Computed values

cubic CeO2, Ti_Ce center / DD-RSH-CAM (remark: a further charge may be stable; this method missed its lab check) / highest stable charge state: 3 e